First-principles data

crystal, system, functional, remark, result
an antiparallel bilayer of WSi2N4 on MoSi2N4 in AbBcBbA AcCbCcA stacking, "sites lettered from the bottom, anions in capitals, strained to a common lattice", r2SCAN+rVV10, not checked against measurements, "energy relative to AbBcBbA BaAcAaB stacking 80.92 meV per unit cell; distance from the top atomic plane of the lower layer to the bottom atomic plane of the upper layer 3.464 angstrom; out-of-plane potential difference (top minus bottom, in vacuum) 1.0 mV"
antiparallel bilayer of MoSi2N4 with its upper layer shifted 7/12 of the cell's long diagonal from AbBcBbA AcCbCcA stacking, "sites lettered from the bottom, anions in capitals, AbBcBbA BaAcAaB is at 1/3", r2SCAN+rVV10, not checked against measurements, energy relative to AbBcBbA BaAcAaB stacking 40.03 meV per unit cell; distance from the top atomic plane of the lower layer to the bottom atomic plane of the upper layer 3.119 angstrom